Calculated properties

SiO2 on Si(001), Si atom (bonded to 4 Si at 2.35 to 2.54 Å; 4.2 Å from the defect's centre; 6.6 Å into the Si from the other interface) at interstitial H (charge -1; 8.9 Å into the Si from the interface) in a stack by r²SCAN ΔSCF on HSE06 geometries (remark: atoms' shifts narrowly missed their lab check; one small model of the interface; the frozen core made Si's shifts 12% too large in test molecules) => Si 2p core-level shift relative to the mean binding energy inside defect-free Si -0.75 eV
Mo-site Ti at the symmetric tilt grain boundary with (114) boundary plane and [11̄0] tilt axis in C11b MoSi₂, 1 solute atom per 0.81 nm² by PBEsol (remark: not checked against measurements) => impurity segregation energy at the most favourable site with respect to a substitutional lattice site in bulk MoSi₂ (negative = exothermic) -0.64 eV
c-elemental silicon, complex of a substitutional Ga atom and interstitial Li, trigonal C_3v center, charge q = 0 by PBEsol at r²SCAN's lattice => Li–Ga bond length at the defect (64-site supercell, single k-point) 2.392 angstrom
the aqueous cleavage of the Ge-Se bond of GeH2(OH)-SeGeH3 (a cluster model of GeSe) by water, 3 further explicit waters, in pure water, direct path with no adduct by r²SCAN-D4/SMD//B3LYP-D4 (remark: this method missed its lab check) => ΔG‡(25 °C, largest rise from reactants or any earlier minimum) 62.9 kJ/mol, log10 of the per-bond transition state theory rate in s⁻¹ at 25 °C in pure H2O 1.8
Al vacancy near the heterointerface of Al₀.₅Ga₀.₅N grown pseudomorphically on GaN(0001), 1.0 Å inside Al₀.₅Ga₀.₅N, measured from interface 2 with the N-polar (0001̄) face of GaN, bonded to 4 N by HSE06 (remark: one site in one model; the defect moves or rebonds away from this site; this method missed its lab check) => A_iso(14N) of the atom with the highest spin population, q = +4 30.5 MHz
rearranged form of fluorinated α-Al2O3(1-102), with terminal F and bridging F, after adsorbing 3.3 HF per nm², removal of one surface atom as AlF3(g), 1.22 nm^2 surface supercell by rev-vdW-DF2//r²SCAN+rVV10 (remark: not checked against measurements; a rebuilt layer, which a real surface needn't reach; an upper bound) => E_rem, lowest value among the sites found, any ligands sourced from the surface 2.45 eV
wurtzite AlN (P63mc), Bi on Al's site, neutral by PBEsol (partly with r²SCAN force constants) + T-matrix (remark: not checked against measurements) => lowest phonon scattering resonance frequency (sharp or broad) from phase-shift analysis 2.2 THz
HfZrO4 (Pc), Al on Zr's site next to interstitial H, net spin 1 μB at charge -1 and 0 μB at charge -2, in a metastable form at charge -1 by HISS (remark: one charge is never the lowest (negative U); such values missed their lab check) => emission bandwidth at 0 K for electron capture by a center of charge -1 0.65 eV
W_Hf defect near the amorphous HfO₂/1L WS₂ interface, 2.2 Å into the amorphous HfO2 from interface 1, at a site bonded to 7 O, Fermi level at the VBM of monolayer WS2, against bcc W and hcp Hf by HISS (remark: one site in one model; not converged with the cell's size; its depth differs with its charge; a hybrid's energy for a metal is a doubtful reference; not checked against measurements) => defect formation energy in charge state +2 2.06 eV, defect formation energy in charge state +1 3.73 eV
amorphous In-Ga-O with In:Ga = 1:5, O atom (bonded to 3 Ga at 1.81 to 1.88 Å), quenched structure 8, no defects by LAK on r²SCAN geometries (remark: such values missed their lab check; a learned potential made the glass) => ¹⁷O quadrupole coupling C_Q (eQV_zz/h) 5.50 MHz
N vacancy with added H near the interface of Si₃N₄ on the polar faces of GaN, 6.0 Å into the GaN from its (0001̄) nitrogen-face interface with Si₃N₄ (interface 2) by HSE06 (remark: one site in one model; the passivant doesn't stay bonded at the defect; not checked against measurements) => H passivation (binding) energy vs. interstitial H at 4.9 Å depth in GaN, EF − E_VBM = 0 in GaN, positive if bound -0.76 eV, Eb (positive = bound) vs. H_i at 4.9 Å depth in GaN, EF = (EV + EC)/2 of GaN -0.11 eV
cation-deficient wurtzite Al₀.₇₅Sc₀.₂₅N with 2.08% of cation sites vacant to compensate Si on 6.25% of cation sites, uniform switching path through layered-hexagonal, (0001) film, ε_biax = +1%, one quasirandom Al₃₂Sc₁₂Si₃N₄₈ cell by PBEsol (remark: not checked against measurements) => ferroelectric switching barrier 186.8 meV per formula unit, energy of the polarization-reversed state with respect to the starting state, for a fixed dopant arrangement -0.6 meV per formula unit, spontaneous polarization Ps (half the switched charge along c) 109.3 μC/cm²
bare Ge(100), with buckled dimers (p(2×2)), reaction SiCl4 → SiCl3* + Cl* (dissociative adsorption), 1.28 nm² cell by r²SCAN+rVV10 (remark: this method missed its lab check on barriers) => transition-state energy relative to the adsorbed state 0.43 eV, saddle-point energy relative to the separated reactants 0.00 eV, Ea,rev 1.54 eV, Ea,overall (largest energy increase from any state to a later one) 0.43 eV
amorphous In-Ga-O with In:Ga = 3:1, O atom (bonded to 3 In and 1 Ga; 2.57 Å from the defect) at an O vacancy (charge +2; the missing O was bonded to 2 In and 2 Ga; nearest metals Ga at 2.0 Å, Ga at 2.1 Å, In at 2.6 Å, In at 2.7 Å and In at 3.6 Å) by HSE06 on r²SCAN geometries (remark: such values missed their lab check; a learned potential made the glass) => ¹⁷O quadrupole coupling C_Q (eQV_zz/h) -2.57 MHz
clean Ru(0001) surface, band of the symmetric C-H stretch of CH3 bonded to Pt (3 modes per cell) at the reacting site after the step Pt(MeCp)Me3 → C9H15Pt* + H* (Pt(MeCp)Me3 dissociates at a C-H bond of the ring's methyl), supercell cross-section 1.0 nm² by r²SCAN+rVV10 (remark: such values missed their lab check in r2SCAN+rVV10; the product may have lower forms) => lowest harmonic frequency in the band 3003 1/cm, ω_harm (highest mode of the band) 3009 1/cm
formation of [Ca(C₃H₂O₄)(OH)(H₂O)₅]⁻ from aqueous [Ca(C₃H₂O₄)(H₂O)₇] with release of H₂O and H⁺, ligand, in any protonation state: malonate by ωB97M-V/C-PCM//B3LYP-D4 with no outer waters and a literature proton hydration energy (remark: the same calculation in ωB97M-V/SMD missed its lab check) => acid dissociation constant (pKa) at 25 °C 15.6
thermal ALD of Ti₅Si₃ on Si/Ti-terminated Ti₅Si₃(0001) using TiF₄, SiCl₄ and H₂ in sequence, doses: 10 Pa for 2 s then 100 Pa for 10 s then 100 Pa for 10 s, with 5 s purges by a mean-field microkinetic model on r²SCAN+rVV10//rev-vdW-DF2 (worse than guessing on published processes) (remark: this model missed its lab check; some by-products' volatility is assumed; no growth of Ti5Si3, with solid TiF3 favoured; that may be false, as this functional puts deposition too far uphill) => net Si GPC at 100 °C 0.00 atoms/nm², net Ti GPC at 100 °C 0.00 atoms/nm²
octafluorocyclobutane adsorbed on bare TiN(111), ending in Ti, intact molecule, surface coverage 1.08 nm^-2 by r²SCAN+rVV10 (remark: the slab's magnetism is unchecked; the slab's magnetism is probably much exaggerated; at best metastable, as a reacted form is lower in r2SCAN+rVV10) => shortest adsorbate-surface F(ads)···Ti(surf) contact (non-bonded) 3.12 angstrom
model 2 of an amorphous SiO₂ film on amorphous InGaZnO₄, Zn atom (bonded to 3 O at 1.89 to 1.97 Å and 1 F at 2.14 Å; bonded to the added F; 4.2 Å into the amorphous InGaZnO4 from the interface) at an O vacancy with added F (charge +1; 3.5 Å into the amorphous InGaZnO4 from the interface) in a stack by HSE06 ΔSCF (remark: atoms' shifts narrowly missed their lab check; one small model of the interface) => ΔEB(Zn 2p) relative to the same atom in the defect-free system 0.89 eV
amorphous Ga-Zn-O with Ga:Zn = 1:1, O atom (of a hydroxyl; neighbours Ga at 1.86 Å (which has 4 O), Zn at 2.02 Å (4 O); H at 0.986 Å; 0.99 Å from the defect) at interstitial H (charge +1; as a hydroxyl; nearest metals Ga at 2.3 Å, Ga at 2.3 Å, Zn at 2.4 Å, Ga at 2.7 Å and Zn at 3.0 Å) by r²SCAN ΔSCF (remark: a learned potential made the glass; includes a lasting rearrangement of the glass; without the cell's charged background, about 0.2 eV higher per unit of positive charge) => O 1s BE shift vs. mean O BE of the defect-free film 1.13 eV
clean Pd(111) surface, O atom (bonded to H and C) of intact adsorbed HCOOH, adsorbed at a surface density of 0.95 × 10¹⁴ per cm² by RPBE ΔSCF on r²SCAN+rVV10 geometries => O 1s binding energy (referenced to the Fermi level, calibrated to one measured line) 533.04 eV
monoclinic zirconium(IV) oxide, complex of Cl incorporated on the O sublattice and Nb incorporated on the Zr sublattice, charge +1, spin 1/2, on the O site with 3 Zr at a mean 2.09 Å, about C1 symmetry, nucleus: O with 1 Nb at 2.10 Å and 3 Zr at 2.17 to 2.27 Å, 2.1 Å from the atom with the most spin by HSE06 => Fermi contact hyperfine coupling a_iso of ¹⁷O -2.25 MHz, axial component of the ¹⁷O hyperfine tensor, (A∥ − A_iso)/2 -3.71 MHz, ¹⁷O nuclear quadrupole coupling e²Qq/h 1.03 MHz, EFG asymmetry (Vxx − Vyy)/Vzz 0.31, atomic spin population (Voronoi partitioning) 0.025 electrons, site-projected net spin of p character (PAW sphere) 0.006 electrons
Si2N2O (Cmc21), Sc on Si's site, charge +1, spin 1, about C1 symmetry, nucleus: O with 2 Si at 1.61 to 1.64 Å, 2.64 Å from the atom with the most spin by DD-PBE0 on HSE06 geometries => Fermi contact hyperfine coupling a_iso of ¹⁷O -6.58 MHz, axial component of the ¹⁷O hyperfine tensor, (A∥ − A_iso)/2 -2.25 MHz, ¹⁷O nuclear quadrupole coupling e²Qq/h -5.29 MHz, atomic spin population (Voronoi partitioning) 0.023 electrons
amorphous Ga-Zn-O with Ga:Zn = 1:2, Zn atom (bonded to 4 O; to 3 O without the defect; 2.45 Å from the defect) at interstitial H (charge -1; as a hydroxyl; nearest metals Zn at 2.4 Å, Zn at 2.5 Å, Zn at 2.6 Å, Zn at 2.6 Å and Ga at 3.2 Å) by r2SCAN (remark: not checked against measurements; a learned potential made the glass; metals trap two of the electrons, and in HSE06 such forms are almost never as stable as charge +1; includes a lasting rearrangement of the glass; without the cell's charged background, about 0.2 eV higher per unit of positive charge; with the core hole its sign may differ) => initial-state Zn 1s core-level shift (CLS) from the mean Zn binding energy in the defect-free film 0.31 eV, initial-state contribution to the Zn 1s binding energy shift, referenced to the same atom with no defect present -0.11 eV